DFT results

Ca2Pd4Zn5 in Fmmm / r2SCAN / mean atomic volume: 18 Å³ per atom